First-principles data

DFT (LDA) predicts that a cadmium-on-aluminum substitution in rhombohedral Ga₄AlAsSb₄ in R3m (1 out of 4) has a near-Fermi-level density of states (DOS, window half-width ≈ 0.4 eV) of 0.139 states/eV per atom. DFT-PBEsol gives an indium-on-platinum substitution in L12 TiPt₃ (8.33% In doping) a near-Fermi-level density of states (DOS, window half-width ≈ 0.4 eV) of 1.023 states/eV per atom. optB88-vdW predicts that trigonal Ru₂Cu₇Al₃ in P3m1 has a near-Fermi-level density of states (DOS, window half-width ≈ 0.4 eV) of 0.482 states/eV per atom. WC gives Cl substituting for S (next to 3 Sn) in a sheet of TaSn2S4Se2 (1 in 12) a near-Fermi-level density of states (DOS, window half-width ≈ 0.4 eV) of 0.319 states/eV per atom.